Calculated properties

Q: What does DFT (r2SCAN) give for Nb₄ZnGa intermetallic (P4/mcc)?
A: The bulk modulus is 175 GPa.

Task: estimate the r²SCAN+U+rVV10 result for the indium chromium fluoride InCrF₃ (C2/m).
Answer: bulk modulus 30 GPa